Task: estimate the DD-PBE0 on HSE06 geometries result for F_O–V_O in hexagonal La2O3 (charge -3, spin 1, on the O site with 6 La at a mean 2.73 Å and the O site with 4 La at a mean 2.39 Å, about C1 symmetry, nucleus: La with 6 O at 2.41 to 3.16 Å, 3.75 Å from the atom with the most spin) (remark: hardly checked against measurements for such a metal; the ground state is unsure; the orbital term is left out, and may be large; the isotropic part lacks core polarization).
Answer: isotropic HFCC for lanthanum-139 41.3 MHz and anisotropic ¹³⁹La hyperfine coupling constant b (A∥ = a + 2b) 5.65 MHz